Calculated properties

Formula	Case	Method	Remark	Ru 3d5/2 core-level binding energy relative to E_F (calibrated against one experimental peak) [eV]	Ru 3d5/2 chemical shift referenced to the substrate's own Ru 3d5/2 line [eV]
Ru(0001) with one hcp-bound O atom per four top-layer Ru atoms (2×2 periodicity)	surface Ru atom (bonded to 9 Ru, and to C of the adsorbate; 1.1 Å below the adsorbate-free surface's top heavy atom) beside reacted GaEt3 (split into C4H10Ga (on Ru) and C2H5 (on Ru)), surface coverage 0.99 nm⁻²	RPBE ΔSCF on r2SCAN+rVV10 geometries	its lab check passed, but had no case like this; other products may be lower	279.60	-0.40